Calculated properties

Crystal & Space group & Method & Result \\
\hline
BaF6OSc2 & Pm & r2SCAN & formation energy per atom -4.14 eV atom⁻¹ \\
Y2MgZn3 & R-3m & r2SCAN & mean atomic volume 20.3 Å3/atom \\
Br4CsK3 & P-6m2 & r2SCAN & net magnetization 0.00 μB per atom \\
LiNaO4Sc2 & Pmma & r2SCAN & density 3.56 g/cm^3; formation energy with respect to competing phases 54 meV atom⁻¹; E_coh 5.89 eV atom⁻¹ \\